Computed values

formula  space group  system  theory  remark  result
Ag2B2S2TeSe  C2  -  MACE-MPA-0 (machine-learned potential)  doubtful: it relaxed to a cell whose proportions differ from the given one's by over 8%  Hill shear modulus 11.07 GPa; Young's modulus (Voigt–Reuss–Hill average) 31.16 GPa; isotropic Poisson ratio (VRH) 0.408; isotropic aggregate VP 3.576 km s⁻¹; transverse sound velocity vt of the polycrystalline aggregate 1.410 km s⁻¹; Debye temperature derived from elastic moduli 178.5 K
LiB3S5  P1  -  DFT (PBEsol)  -  average volume per atom 17.6 Å3/atom
NbSn4S8Se2  P3m1  +1.5% shear strain between [11-20] and [0001]  r²SCAN+rVV10  -  average nearest-neighbor distance 2.569 Å; minimum first-shell distance around Se 2.641 Å; distance from selenium to the furthest atom in its first coordination sphere 2.663 Å
Cu5InF8  C2/m  -  PET-MAD-S 1.6 (machine-learned potential)  doubtful: it relaxed to a cell whose proportions differ from the given one's by over 8%; without LO-TO splitting  highest phonon wavenumber at q = 0 (without LO–TO splitting) 541 cm-1